{"compound": "AgCu2Sn", "space_group": "P-6m2", "method": "DFT (LDA)", "N(E) within ~0.2 eV of E_F [states/eV per atom]": 0.417, "⟨v_F⟩ [10⁵ m/s]": 9.311}
{"compound": "AlTiSc2O6", "space_group": "P4/mmm", "method": "DFT-PBEsol", "N(E) within ~0.2 eV of E_F [states/eV per atom]": 0.406}
{"compound": "AgNi2Co3", "space_group": "P-3m1", "method": "DFT-PBE", "N(E) within ~0.2 eV of E_F [states/eV per atom]": 1.163, "spin polarization near E_F [%]": -71.86, "largest local magnetic moment (spin contribution) [μB]": 1.835}
{"compound": "SnIn2Se4", "space_group": "I-4m2", "system": "on the lattice of SnAs2Se4", "method": "DFT-r2SCAN", "remark": "doubtful", "N(E) within ~0.2 eV of E_F [states/eV per atom]": 0.225}
{"compound": "PtVHf2Si4", "space_group": "Pm", "method": "DFT-r2SCAN", "N(E) within ~0.2 eV of E_F [states/eV per atom]": 0.510}
{"compound": "Nb5C2N3", "space_group": "R-3m", "system": "+3% equibiaxial strain in (10-10)", "method": "DFT-r2SCAN", "N(E) within ~0.2 eV of E_F [states/eV per atom]": 0.388}
{"compound": "LaAuAl3", "space_group": "I4mm", "method": "DFT (LDA)", "N(E) within ~0.2 eV of E_F [states/eV per atom]": 0.249}
{"compound": "NiCu", "space_group": "P-6m2", "system": "under an applied pressure of 5 GPa", "method": "DFT-PBE", "remark": "doubtful", "N(E) within ~0.2 eV of E_F [states/eV per atom]": 0.844, "spin polarization near E_F [%]": -17.32, "largest local magnetic moment (spin contribution) [μB]": 0.143}
{"compound": "ScNbSe2Te2", "space_group": "P-6m2", "method": "rev-vdW-DF2", "N(E) within ~0.2 eV of E_F [states/eV per atom]": 1.006}
{"compound": "CuW", "space_group": "R-3m", "method": "DFT-PBEsol", "N(E) within ~0.2 eV of E_F [states/eV per atom]": 0.620, "⟨v_F⟩ [10⁵ m/s]": 5.787}
{"compound": "α′-FeCo", "method": "DFT-PBEsol", "N(E) within ~0.2 eV of E_F [states/eV per atom]": 0.726, "spin polarization near E_F [%]": -60.65, "largest local magnetic moment (spin contribution) [μB]": 2.725, "measured": "ordered moment 2.9 μB (for Fe, ordered alloy, neutron diffraction and magnetometer)"}
{"compound": "CoIrMo2", "space_group": "P3m1", "method": "DFT (LDA)", "N(E) within ~0.2 eV of E_F [states/eV per atom]": 1.012, "⟨v_F⟩ [10⁵ m/s]": 3.422, "spin polarization near E_F [%]": -17.43, "largest local magnetic moment (spin contribution) [μB]": 0.668}
{"compound": "hexagonal GST124", "method": "LAK", "N(E) within ~0.2 eV of E_F [states/eV per atom]": 0.296}
{"compound": "W2MoCrN4", "space_group": "P-3m1", "system": "-3% uniaxial strain along [0001], other dimensions held", "method": "vdW-DF-cx", "remark": "doubtful: the average over energy may be far from the value at the Fermi level itself, and can even change the other way", "N(E) within ~0.2 eV of E_F [states/eV per atom]": 0.438}
{"compound": "rock-salt NbC", "space_group": "Fm-3m", "system": "+1.6% biaxial strain in the (001) plane", "method": "SCAN", "N(E) within ~0.2 eV of E_F [states/eV per atom]": 0.365, "⟨v_F⟩ [10⁵ m/s]": 8.297, "strain energy per atom [meV atom⁻¹]": 11.51, "mean in-plane stress (negative in compression) [GPa]": 11.24}
{"compound": "Pt6MoNb", "space_group": "P-6m2", "system": "cell parameters taken from NbMoCo6", "method": "DFT-PBEsol", "N(E) within ~0.2 eV of E_F [states/eV per atom]": 0.694}
{"compound": "W2CO", "space_group": "P-6m2", "system": "at 15 GPa", "method": "DFT-PBEsol", "N(E) within ~0.2 eV of E_F [states/eV per atom]": 0.478, "⟨v_F⟩ [10⁵ m/s]": 5.812}
{"compound": "NiAs-type TiSb", "space_group": "P63/mmc", "method": "DFT-r2SCAN", "N(E) within ~0.2 eV of E_F [states/eV per atom]": 0.837, "⟨v_F⟩ [10⁵ m/s]": 2.655}
{"compound": "copper", "system": "uniaxial strain ∥ [110]: -0.8%", "method": "DFT-r2SCAN", "N(E) within ~0.2 eV of E_F [states/eV per atom]": 0.283, "⟨v_F⟩ [10⁵ m/s]": 11.52, "strain energy per atom [meV atom⁻¹]": 0.563, "uniaxial stress σ (positive in tension) [GPa]": -1.398}
{"compound": "famatinite Cu3SbS4", "space_group": "I-42m", "system": "-1.5% equibiaxial strain in (100)", "method": "DFT-r2SCAN", "N(E) within ~0.2 eV of E_F [states/eV per atom]": 0.136, "strain energy per atom [meV atom⁻¹]": 2.458, "mean in-plane stress (negative in compression) [GPa]": -1.323}
{"compound": "Al2NbTi", "space_group": "Pmmm", "system": "under an applied pressure of 3 GPa", "method": "DFT-PBEsol", "N(E) within ~0.2 eV of E_F [states/eV per atom]": 0.659}
{"compound": "Pd2NiCd", "space_group": "Pmm2", "method": "DFT-PBEsol", "N(E) within ~0.2 eV of E_F [states/eV per atom]": 0.988, "⟨v_F⟩ [10⁵ m/s]": 2.669, "spin polarization near E_F [%]": -41.13, "largest local magnetic moment (spin contribution) [μB]": 0.343}
{"compound": "Mo2CoNiSi2", "space_group": "R-3m", "system": "+2% biaxial strain in the (0001) plane", "method": "DFT-PBEsol", "N(E) within ~0.2 eV of E_F [states/eV per atom]": 0.598, "strain energy per atom [meV atom⁻¹]": 9.393, "mean in-plane stress (negative in compression) [GPa]": 5.717}
{"compound": "strontium peroxide", "space_group": "Fm-3m", "system": "under an applied pressure of 4 GPa", "method": "DFT-PBEsol", "remark": "doubtful: a missing or small moment may come from starting with too little spin, or none", "N(E) within ~0.2 eV of E_F [states/eV per atom]": 2.453, "⟨v_F⟩ [10⁵ m/s]": 1.602, "relative enthalpy ΔH vs. the I4/mmm polymorph [meV atom⁻¹]": 875.3}
{"compound": "ZnHf3", "space_group": "Pmm2", "method": "DFT-PBE", "N(E) within ~0.2 eV of E_F [states/eV per atom]": 0.863}
{"compound": "HgNaP", "space_group": "P4/nmm", "method": "DFT (LDA)", "remark": "doubtful", "N(E) within ~0.2 eV of E_F [states/eV per atom]": 0.092}
{"compound": "HfSi2N3", "space_group": "I4/mmm", "method": "DFT-PBE", "N(E) within ~0.2 eV of E_F [states/eV per atom]": 0.435}
{"compound": "MoTiSe2O2", "space_group": "P-6m2", "method": "DFT-PBE", "N(E) within ~0.2 eV of E_F [states/eV per atom]": 0.614}
{"compound": "OsHfSi", "space_group": "P-62m", "system": "uniaxial strain ∥ [11-20]: +1.2%", "method": "DFT-PBEsol", "remark": "doubtful: the average over energy may be far from the value at the Fermi level itself, and can even change the other way", "N(E) within ~0.2 eV of E_F [states/eV per atom]": 0.438}
{"compound": "Fe3CoPtNi", "space_group": "P3m1", "method": "DFT (LDA)", "remark": "doubtful", "N(E) within ~0.2 eV of E_F [states/eV per atom]": 1.165, "spin polarization near E_F [%]": 10.89}
{"compound": "ordered Si0.5Ge0.125Sn0.375", "space_group": "Cm", "system": "-1.5% equibiaxial strain in (001)", "method": "DFT (LDA)", "N(E) within ~0.2 eV of E_F [states/eV per atom]": 0.121, "strain energy per atom [meV atom⁻¹]": 4.272, "mean in-plane stress (negative in compression) [GPa]": -1.902}
{"compound": "W2O3Te3", "space_group": "Cmm2", "system": "under an applied pressure of 4 GPa", "method": "DFT-PBE", "remark": "doubtful", "N(E) within ~0.2 eV of E_F [states/eV per atom]": 0.089}